Computed values

Formula & Space group & Theory & Result \\
\hline
La₂Th & P6₃mc & PBEsol with the coupling to phonons & Sommerfeld coefficient γ 24.72 mJ/(mol K²) \\
NaAlTe₂ & Pna2₁ & r2SCAN+rVV10 & energy of formation -0.79 eV per atom \\